[DFT-r2SCAN] bixbyite indium(III) oxide (Ia-3), C(O) defect, charge state +4, C relaxed off-center, resembling an interstitial–vacancy pair (remark: rough, as an atom is too loosely held to be harmonic): stretching constant k(C–O) for the nearest O among atoms neighboring C or its starting site = 39.2 eV/Å², C–O stretching force constant for the 2nd nearest O atom among the neighbors of C and of its initial site = 34.6 eV/Å², stretching constant k(C–In) for the nearest In among atoms neighboring C or its starting site = 7.0 eV/Å², C–In stretching force constant for the 2nd nearest In atom among the neighbors of C and of its initial site = 4.7 eV/Å², C–In bond-stretching force constant (3rd closest In atom among the neighbours of C and of its original site) = 3.2 eV/Å², C–In bond-stretching force constant (4th closest In atom among the neighbours of C and of its original site) = -0.1 eV/Å²